Simulation summary

Calculations on Ca2Ni3Ge2 (Pmma, #51) (r2SCAN-relaxed structure, b < c < a) with HSE06 + Boltzmann transport with a constant relaxation time (remark: the same calculation in r2SCAN missed its lab check on Hall coefficients for a constant mean free path; so anisotropic that a polycrystal's value can lie far from the mean) yield an ordinary weak-field Hall coefficient at 295 K (negative if electron-like) (field along a) of -3.95 ×10⁻¹⁰ m³/C, an ordinary weak-field Hall coefficient at 295 K (negative if electron-like) (field along b) of 1.90 ×10⁻¹⁰ m³/C, an ordinary weak-field Hall coefficient at 295 K (negative if electron-like) (field along c) of 4.85 ×10⁻¹⁰ m³/C and an ordinary weak-field Hall coefficient at 295 K (negative if electron-like) (averaged over directions) of 0.931 ×10⁻¹⁰ m³/C.